DFT results

With r2SCAN+rVV10, we obtain for orthorhombic KTlHgSnTe4 (I222) a rms displacement along one axis at 0 K (K) of 0.066 Å, a rms displacement along one axis at 0 K (Tl) of 0.051 Å, a rms displacement along one axis at 0 K (Hg) of 0.046 Å, a rms displacement along one axis at 0 K (Sn) of 0.041 Å and a rms displacement along one axis at 0 K (Te) of 0.044 Å.

Calculations on monoclinic In(NO3)3 (indium nitrate) (Cc) with r²SCAN yield a rms displacement along one axis at 0 K (In) of 0.041 Å, a rms displacement along one axis at 0 K (N) of 0.061 Å and a rms displacement along one axis at 0 K (O) of 0.076 Å.

With r²SCAN, we obtain for zeta-vanadium(V) oxide a rms displacement along one axis at 0 K (V) of 0.040 Å and a rms displacement along one axis at 0 K (O) of 0.061 Å.

With r2SCAN+rVV10, we obtain for orthorhombic Cd4Te3Se (Pmm2) a rms displacement along one axis at 0 K (Cd) of 0.049 Å, a rms displacement along one axis at 0 K (Te) of 0.043 Å and a rms displacement along one axis at 0 K (Se) of 0.047 Å.

Calculations on hexagonal RbPbIO6 (P6322) with r²SCAN yield a rms displacement along one axis at 0 K (Rb) of 0.053 Å, a rms displacement along one axis at 0 K (Pb) of 0.033 Å, a rms displacement along one axis at 0 K (I) of 0.034 Å and a rms displacement along one axis at 0 K (O) of 0.061 Å.

With r2SCAN+U, we obtain for rhombohedral Bi2ZnMnO6 (R3) a rms displacement along one axis at 0 K (Bi) of 0.032 Å, a rms displacement along one axis at 0 K (Zn) of 0.041 Å, a rms displacement along one axis at 0 K (Mn) of 0.035 Å and a rms displacement along one axis at 0 K (O) of 0.057 Å.

With r2SCAN+rVV10, we obtain for CuPt-ordered InGaAs2 a rms displacement along one axis at 0 K (In) of 0.042 Å, a rms displacement along one axis at 0 K (Ga) of 0.045 Å and a rms displacement along one axis at 0 K (As) of 0.042 Å.

With r2SCAN+rVV10, we obtain for tetragonal MgCd4Se5 (I-4) a rms displacement along one axis at 0 K (Mg) of 0.061 Å, a rms displacement along one axis at 0 K (Cd) of 0.048 Å and a rms displacement along one axis at 0 K (Se) of 0.046 Å.

With r2SCAN+U, we obtain for NiV3O8 (P1) a rms displacement along one axis at 0 K (Ni) of 0.039 Å, a rms displacement along one axis at 0 K (V) of 0.038 Å and a rms displacement along one axis at 0 K (O) of 0.057 Å.

Calculations on hexagonal NaPO3NH3 (monosodium phosphoramidate) (P63) with r²SCAN yield a rms displacement along one axis at 0 K (Na) of 0.065 Å, a rms displacement along one axis at 0 K (P) of 0.045 Å, a rms displacement along one axis at 0 K (O) of 0.063 Å, a rms displacement along one axis at 0 K (N) of 0.060 Å and a rms displacement along one axis at 0 K (H) of 0.125 Å.

With r²SCAN, we obtain for chalcopyrite BeGeAs2 a rms displacement along one axis at 0 K (Be) of 0.066 Å, a rms displacement along one axis at 0 K (Ge) of 0.039 Å and a rms displacement along one axis at 0 K (As) of 0.039 Å.

Calculations on Al5Sb3Te3 (Pmm2) with r2SCAN+rVV10 yield a rms displacement along one axis at 0 K (Al) of 0.055 Å, a rms displacement along one axis at 0 K (Sb) of 0.040 Å and a rms displacement along one axis at 0 K (Te) of 0.043 Å.

Calculations on orthorhombic Ga2Te3 (gallium(III) telluride) (Imm2) with r2SCAN+rVV10 yield a rms displacement along one axis at 0 K (Ga) of 0.047 Å and a rms displacement along one axis at 0 K (Te) of 0.043 Å.

With r2SCAN+rVV10, we obtain for rhombohedral CdGaSbTe (R3m) a rms displacement along one axis at 0 K (Cd) of 0.048 Å, a rms displacement along one axis at 0 K (Ga) of 0.047 Å, a rms displacement along one axis at 0 K (Sb) of 0.041 Å and a rms displacement along one axis at 0 K (Te) of 0.042 Å.

With r2SCAN+rVV10, we obtain for CuAu-ordered copper aluminum diselenide (P-4m2) a rms displacement along one axis at 0 K (Cu) of 0.057 Å, a rms displacement along one axis at 0 K (Al) of 0.054 Å and a rms displacement along one axis at 0 K (Se) of 0.046 Å.

With r2SCAN+rVV10, we obtain for monoclinic LiTlHPO3 (C2) a rms displacement along one axis at 0 K (Li) of 0.082 Å, a rms displacement along one axis at 0 K (Tl) of 0.044 Å, a rms displacement along one axis at 0 K (H) of 0.136 Å, a rms displacement along one axis at 0 K (P) of 0.050 Å and a rms displacement along one axis at 0 K (O) of 0.069 Å.

Calculations on Mn2VO3(PO4) (Cm) with r2SCAN+U yield a rms displacement along one axis at 0 K (Mn) of 0.045 Å, a rms displacement along one axis at 0 K (V) of 0.039 Å, a rms displacement along one axis at 0 K (P) of 0.041 Å and a rms displacement along one axis at 0 K (O) of 0.061 Å.

Calculations on orthorhombic SeO2 (selenium dioxide) (P212121) with r2SCAN+rVV10 yield a rms displacement along one axis at 0 K (Se) of 0.042 Å and a rms displacement along one axis at 0 K (O) of 0.067 Å.